r²SCAN run on Hf2NbPd9 in P4/mmm, point defect Mo_Hf, 1 in every 4 substituted finished: substitutional energy = 3.12 eV
GGA-PBEsol run on CaCo6As4 in P-6m2, Rh substituting for Co (11-fold site), 1 in 18 finished: substitutional energy = -0.34 eV
SG4 run on Ba4Mg3 in I4/mmm, point defect La_Ba (4-fold site), 1 in every 20 substituted (remark: doubtful: it includes the strain energy of another functional's geometry) finished: substitutional energy = 0.47 eV
HSE06+D3(BJ) run on HfSnS3Se in P-1, point defect Cl_Se, 1 in every 4 substituted (remark: doubtful: it includes the strain energy of another functional's geometry) finished: substitutional energy = -0.27 eV
PET-OMat-S (machine-learned potential) run on Zn5STe4 in Cm, point defect In_Zn (next to 4 Te), 1 in every 25 substituted finished: substitutional energy = 0.70 eV
GGA-PBEsol run on Cr3Si-type Nb3Si, point defect Pd_Nb, 1 in every 24 substituted finished: substitutional energy = -0.66 eV
r²SCAN run on RaIn2P2 in P63/mmc, Ga substituting for In, 1 in 12 (remark: doubtful) finished: substitutional energy = 0.22 eV
HSE run on roquesite (CuInS2), point defect As_Cu, 1 in every 8 substituted (remark: doubtful: it includes the strain energy of another functional's geometry) finished: substitutional energy = 2.99 eV
HSE run on ScAg2ZnF7 in Imm2, point defect Cu_Zn, 1 in every 4 substituted finished: substitutional energy = 1.95 eV
r2SCAN+D4 run on infinite-layer CaCuO2, point defect In_Ca, 1 in every 8 substituted (remark: doubtful: it includes the strain energy of another functional's geometry) finished: substitutional energy = 3.49 eV
r2SCAN+D3(BJ)-ATM run on BaSrPtO3 in C2/m, point defect P_O (site 2 of 3), 1 in every 18 substituted finished: substitutional energy = 4.79 eV
HSE run on Mg3CdO4 in Cmmm, point defect Ga_Cd, 1 in every 4 substituted finished: substitutional energy = 0.50 eV
HSE run on In4P3As in Pmm2, point defect Ge_As, 1 in every 4 substituted (remark: doubtful: it includes the strain energy of another functional's geometry) finished: substitutional energy = 1.92 eV
HSE run on Ga3Al5P2As6 in R3m, point defect In_Al (site 4 of 5), 1 in every 15 substituted (remark: doubtful: it includes the strain energy of another functional's geometry) finished: substitutional energy = 0.71 eV
r²SCAN run on Y2Au in Pnma, point defect Cd_Au, 1 in every 8 substituted finished: substitutional energy = 1.44 eV
DFT-LDA run on Cu2CdSnS2Se2 in Fmm2, point defect Ga_Sn, 1 in every 4 substituted (remark: doubtful: it includes the strain energy of another functional's geometry) finished: substitutional energy = -0.70 eV
BEEF-vdW run on LuCu2O4 in I41/a, Cd substituting for Cu, 1 in 8 (remark: doubtful: it includes the strain energy of another functional's geometry) finished: substitutional energy = -0.17 eV
SevenNet-0 (machine-learned potential) run on Y4S3O4 in Amm2, point defect F_O (site 2 of 3), 1 in every 12 substituted finished: substitutional energy = -0.69 eV
GGA-PBEsol run on Cu2ZnSnS4 in I-42m, point defect Cr_Zn, 1 in every 5 substituted finished: substitutional energy = 1.29 eV
GGA-PBEsol run on TiW7 in P4/mmm, substitutional vanadium on the titanium site, 1 in every 4 substituted finished: substitutional energy = 0.17 eV
GGA-PBEsol run on Sc4AgCu2Ga in R-3m, Li substituting for Ag, 1 in 4 finished: substitutional energy = 0.91 eV
PET-OMat-S (machine-learned potential) run on D019 Mn3Ge, point defect Be_Ge, 1 in every 6 substituted finished: substitutional energy = 0.39 eV
HSE run on PbCd3S4 in Cm, point defect Se_S (next to 3 Cd), 1 in every 16 substituted (remark: doubtful: it includes the strain energy of another functional's geometry) finished: substitutional energy = 0.14 eV
HSE run on ScCuZrSe4 in Imma, Sr substituting for Sc, 1 in 4 finished: substitutional energy = 1.88 eV
MACE-MPA-0 (machine-learned potential) run on KAuS3 in C2/c, point defect Sr_K, 1 in every 6 substituted (remark: doubtful: it relaxed to a cell whose proportions differ from the given one's by over 8%) finished: substitutional energy = -1.24 eV
SevenNet-0 (machine-learned potential) run on Cs3RbCu2P2 in Pm, point defect Si_P (10-fold site), 1 in every 8 substituted (remark: doubtful: it relaxed to a cell whose proportions differ from the given one's by over 8%) finished: substitutional energy = 1.64 eV
MS-PBEl run on LaIrCoSi2 in I-4m2, point defect Ni_Co, 1 in every 5 substituted (remark: doubtful: it includes the strain energy of another functional's geometry) finished: substitutional energy = 0.13 eV
GGA-PBEsol run on ScFe6Sn6 in P6/mmm, Bi substituting for Sn (site 3 of 3), 1 in 18 finished: substitutional energy = 0.75 eV
HSE run on Sc2Cu3Ga in R-3m, point defect Li_Ga, 1 in every 4 substituted finished: substitutional energy = 1.53 eV
SevenNet-0 (machine-learned potential) run on MgRhCo2C in Pmmm, Al substituting for Mg, 1 in 6 finished: substitutional energy = -0.54 eV
DFT-LDA run on CaLa2SnN in P2/m, point defect C_N, 1 in every 6 substituted (remark: doubtful: it includes the strain energy of another functional's geometry) finished: substitutional energy = 3.43 eV
vdW-DF-C09 run on Cd4Hg3Te7 in C2, point defect S_Te (site 5 of 7), 1 in every 14 substituted (remark: doubtful: it includes the strain energy of another functional's geometry) finished: substitutional energy = -0.65 eV